Computed values

With RPBE, we obtain for diffusion of magnesium along the Σ5 (210)[001] symmetrical tilt grain boundary in body-centered cubic molybdenum (remark: the same calculation in r2SCAN missed its lab check; may depend on the cell's width) a Mg_Mo–V_Mo pair migration barrier along [001] of 2.24 eV, a Mg_Mo–V_Mo pair migration barrier along [12̄0] of 2.65 eV and a Mg interstitial(cy) migration barrier along [12̄0] of 1.84 eV.

With RPBE, we obtain for Mg diffusion along the coincidence interface of Mo(110) with Ti-terminated TiN(111) (matched at 14:13 surface cells, rotated by 0.8°, TiN strained by 0.2% and -2.7%) (remark: the same calculation in r2SCAN missed its lab check; an idealized interface) a Mg_Mo–V_Mo pair migration barrier along [1̄11] of 1.51 eV, a Mg_Mo–V_Mo pair migration barrier along [11̄2] of 1.51 eV, a Mg interstitial(cy) migration barrier along [1̄11] of 0.68 eV and a Mg interstitial(cy) migration barrier along [11̄2] of 0.68 eV.